{"formula": "Cu2ZrF8", "sg": "I422", "xc": "SevenNet-l3i5 (machine-learned potential)", "Voigt–Reuss–Hill shear modulus [GPa]": 23.86, "isotropic Young's modulus in the Voigt–Reuss–Hill (VRH) scheme [GPa]": 60.29, "second-order elastic constant C11 [GPa]": 46.06, "second-order elastic constant C12 [GPa]": 23.77, "second-order elastic constant C13 [GPa]": 39.48, "second-order elastic constant C33 [GPa]": 153.7}
{"formula": "BaSrMg₂Si₂", "sg": "No. 99", "case": "V(Si) (q = 0) defect (site 1 of 2), calculated in a cell of 24 atoms", "xc": "DFT-r2SCAN", "density of states N(E) averaged over approximately EF ± 0.4 eV [states/eV per atom]": 0.342}
{"formula": "La₃TiPd₁₂", "sg": "No. 123", "case": "V(La) (q = 0) defect (site 2 of 2), calculated in a cell of 32 atoms", "xc": "DFT-r2SCAN", "average nearest-neighbor outward relaxation at the defect site [Å]": -0.084, "maximum host-atom displacement [Å]": 0.196}
{"formula": "CdHg₃Se₃Te", "sg": "No. 160", "case": "As(Te) defect, 1 out of 4", "xc": "DFT-r2SCAN", "remark": "doubtful", "net spin magnetic moment per cell [μB]": 0.480, "largest local spin magnetic moment μ_spin [μB]": 0.066}
{"formula": "FeIrPt₆", "sg": "No. 139", "xc": "DFT-PBEsol", "bulk elastic modulus [GPa]": 283}
{"formula": "Mo₂SnS₆", "sg": "No. 156", "case": "Fe(Mo) defect (site 1 of 2), 1 out of 8", "xc": "rVV10", "remark": "doubtful: the moment doesn't fit the electron count, so bands are partly filled on this k-mesh", "net spin magnetic moment per cell [μB]": 1.249, "largest local spin magnetic moment μ_spin [μB]": 1.170}
{"formula": "Mg2Pd3Sb", "sg": "P-3m1", "case": "(10-10) surface, 7.8 Å film", "xc": "DFT (LDA)", "density of states N(E) averaged over approximately EF ± 0.2 eV [states/eV per atom]": 0.389}
{"formula": "SrPtAuIn", "sg": "No. 160", "case": "Sn(In) defect, 1 out of 8", "xc": "DFT-PBEsol", "remark": "doubtful: the average over energy may be far from the value at the Fermi level itself, and can even change the other way", "density of states N(E) averaged over approximately EF ± 0.4 eV [states/eV per atom]": 0.409}
{"formula": "HfZrAs₂S₂", "sg": "No. 5", "case": "Zr(Hf) (q = 0) defect, supercell size: 30 atoms, reference: pure elements", "xc": "DFT-HSE06", "remark": "doubtful: it includes the strain energy of another functional's geometry", "formation enthalpy [eV]": -0.22}
{"formula": "CaPb₂Br₆", "sg": "No. 12", "case": "free-standing 2D crystal, 2-layer slab", "xc": "MS1", "electron affinity χ [eV]": 3.49}
{"formula": "HfAuAl", "sg": "No. 157", "xc": "DFT-r2SCAN", "density of states N(E) averaged over approximately EF ± 0.4 eV [states/eV per atom]": 0.421}
{"formula": "ZrTi₂C₃", "sg": "No. 139", "case": "B(C) defect (next to 2 Ti and 4 Zr), 1 out of 15", "xc": "DFT-r2SCAN", "density of states N(E) averaged over approximately EF ± 0.4 eV [states/eV per atom]": 0.157}
{"formula": "Ba6PtAs2", "sg": "C2/m", "case": "(010) surface, 4.6 Å film", "xc": "DFT-r2SCAN", "electron affinity χ [eV]": 2.14}
{"formula": "bixbyite indium oxide", "case": "Au(In) defect (site 1 of 2), 1 out of 16", "xc": "DFT-r2SCAN", "ΔE_sub [eV]": 5.59}
{"formula": "AgCd₂AlO₄", "sg": "No. 121", "case": "Zn(Cd) defect, 1 out of 8", "xc": "DFT-HSE06", "calculated largest eigenvalue gap in the neighborhood of the Fermi level [eV]": 1.415, "calculated E_gap (HOMO-LUMO) [eV]": 1.415}
{"formula": "Ti₄Nb₃VN₈", "sg": "No. 8", "case": "Mo(Ti) defect (site 3 of 4), 1 out of 12", "xc": "DFT-r2SCAN", "lattice constant a [Å]": 10.02, "b [Å]": 3.025, "lattice parameter c [Å]": 10.64, "average distance from the impurity site to the 6 nearest atoms [Å]": 2.201, "atomic volume change ΔΩ/Ω0 [%]": 0.292}